According to r²SCAN, orthorhombic Cu2 Ge1 Te3 in Imm2, orthorhombic (uniaxial strain ∥ [001]: -2.25%) has a density of states within about 0.2 eV of the Fermi level of 0.165 states/eV per atom, an energy relative to the unstrained cell of 1.723 meV/atom and a uniaxial stress, positive in tension of -0.870 GPa.
At the HSE level, Ta4NbTiC3 in P3m1 (remark: doubtful: the k-mesh, or the interpolation on it, may be too coarse) shows a density of states within about 0.2 eV of the Fermi level of 0.358 states/eV per atom.
At the BEEF-vdW level, tetragonal Ir3 Pt1 in P4/mmm, tetragonal shows a density of states within about 0.2 eV of the Fermi level of 1.136 states/eV per atom and a mean Fermi velocity of 4.611 10⁵ m/s.
At the r²SCAN+SOC level, tetragonal Cu1 Mo1 V2 in P4/mmm, tetragonal shows a density of states within about 0.2 eV of the Fermi level of 0.996 states/eV per atom and a mean Fermi velocity of 2.762 10⁵ m/s.
At the TASK level, MgWRh2 in P4/mmm (+4.5% biaxial strain in the (100) plane, other dimensions held) shows a density of states within about 0.2 eV of the Fermi level of 0.638 states/eV per atom and a mean Fermi velocity of 4.971 10⁵ m/s.
At the HSE12 level, orthorhombic Pd1 V1 in Pmma, orthorhombic shows a density of states within about 0.2 eV of the Fermi level of 0.854 states/eV per atom and a mean Fermi velocity of 4.107 10⁵ m/s.
At the HISS+SOC level, rhombohedral Au1 Mg4 Pd2 Rh1 in R-3m, rhombohedral (uniaxial strain ∥ [0001]: +1%) shows a density of states within about 0.2 eV of the Fermi level of 0.348 states/eV per atom, an energy relative to the unstrained cell of 0.791 meV/atom and a uniaxial stress, positive in tension of 1.603 GPa.
At the r²SCAN+SOC level, trigonal Ga1 In1 Te1 in P3m1, trigonal (uniaxial strain ∥ [0001]: +1%) shows a density of states within about 0.2 eV of the Fermi level of 0.310 states/eV per atom, a mean Fermi velocity of 8.354 10⁵ m/s, an energy relative to the unstrained cell of 0.316 meV/atom and a uniaxial stress, positive in tension of 0.304 GPa.
At the r²SCAN level, CoAl3 in P4/mmm (on the lattice of TiAl3) shows a density of states within about 0.2 eV of the Fermi level of 0.422 states/eV per atom, a mean Fermi velocity of 6.611 10⁵ m/s, a Drude plasma energy (mean over directions) of 6.602 eV, a Drude plasma energy (in the basal plane) of 6.778 eV, a Drude plasma energy (along c) of 6.234 eV and a resistivity times mean free path, ρλ (mean over directions) of 9.817 10⁻¹⁶ Ω m².
According to PBEsol+SOC, tetragonal Ru3 Ti2 Y1 in P4/mmm, tetragonal has a density of states within about 0.2 eV of the Fermi level of 0.369 states/eV per atom.
At the r²SCAN+SOC level, Ga5N3P2 in R3m shows a density of states within about 0.2 eV of the Fermi level of 0.042 states/eV per atom.
At the GGA-PBEsol level, RuRh3 in Pmmm shows a density of states within about 0.2 eV of the Fermi level of 1.153 states/eV per atom, a shear modulus (Hill average) of 191.7 GPa, a Young's modulus (Hill average) of 476.8 GPa, a Poisson's ratio (Hill average) of 0.243, a longitudinal speed of sound in a polycrystal of 6.685 km/s and a transverse speed of sound in a polycrystal of 3.893 km/s.
According to r²SCAN, tetragonal Au4 Ge2 Zn1 in P4/mmm, tetragonal has a density of states within about 0.2 eV of the Fermi level of 0.238 states/eV per atom.
At the HSE level, cubic Ga1 Si1 Ta6 in Pm-3, cubic shows a density of states within about 0.2 eV of the Fermi level of 1.051 states/eV per atom.
At the HSE03 level, hexagonal C1 In1 Ta1 W1 in P-6m2, hexagonal shows a density of states within about 0.2 eV of the Fermi level of 0.369 states/eV per atom.
According to SCAN, δ-Pd2Al3 in P-3m1 (+2% biaxial strain in the (11-20) plane, other dimensions held) has a density of states within about 0.2 eV of the Fermi level of 0.220 states/eV per atom, an energy relative to the unstrained cell of 12.82 meV/atom and a mean in-plane stress, positive in tension of 6.419 GPa.